{"compound": "Si0.5Ge0.5(100)-(2×1) with the dangling bond of each dimer atom saturated by one H", "system": "reaction Si-H* + PH3 → Si-PH2* + H2, A = 1.22 nm² per cell", "method": "r²SCAN+rVV10", "remark": "one random arrangement of the alloy", "H-H separation at the saddle point (bond formed in the reaction) [Å]": 1.23, "d_TS(P–Si) of the bond formed in the reaction [Å]": 2.35, "Si–H separation at the saddle point for the bond that breaks [Å]": 1.78, "P–H separation at the saddle point for the bond that breaks [Å]": 1.55, "lower bound on the saddle-point imaginary frequency [cm⁻¹]": 1386}
{"compound": "α-cristobalite SiO2(101) with 4.9 single silanols per nm²", "system": "reaction O-SiMe2(NMe2)* + H → O-SiMe2(NMeCH2)* + H2 (hydrogen abstraction by a radical; following O-H* + SiMe2(NMe2)2 → O-SiMe2(NMe2)* + HNMe2; the grafted Si is bonded to one O of the surface), 1.63 nm² cell", "method": "r²SCAN+rVV10", "TS distance between the two H atoms that become bonded [Å]": 1.02, "R(C-H) in the transition-state geometry, bond broken [Å]": 1.29, "minimum possible magnitude of the imaginary frequency at the saddle point [cm⁻¹]": 1048}
{"compound": "otherwise bare Ge(001)-(2×1) strained +1.5% in plane", "system": "reaction H* + H* → H2(g) (recombinative desorption) at the two atoms of one dimer (Ge-H and Ge-H), A = 2.64 nm² per surface cell", "method": "r²SCAN+rVV10", "TS distance between the two H atoms that become bonded [Å]": 1.01, "R(Ge-H) in the transition-state geometry, shorter of the two bonds broken [Å]": 1.78, "R(Ge-H) in the transition-state geometry, longer of the two bonds broken [Å]": 1.89, "minimum possible magnitude of the imaginary frequency at the saddle point [cm⁻¹]": 1086}
{"compound": "(110) face of silicon in which every outermost atom carries one hydrogen atom", "system": "reaction Si-H* + SiHCl3 → Si-SiCl3* + H2, A = 1.25 nm² per cell", "method": "r²SCAN+rVV10", "H-H separation at the saddle point (bond formed in the reaction) [Å]": 1.14, "Si-Si separation at the saddle point (bond formed in the reaction) [Å]": 2.70, "Si-H interatomic distance at the TS geometry (shorter of two bonds broken in the reaction) [Å]": 1.64, "longer of the two scissile Si–H bond lengths in the TS geometry [Å]": 1.87, "lower bound on the saddle-point imaginary frequency [cm⁻¹]": 1227}